Simulation summary

Si: the Si(001) surface with 1 Al and 3 H added, structure 28f723 by DFT-r2SCAN → E_rel (start = 0) -1.85 eV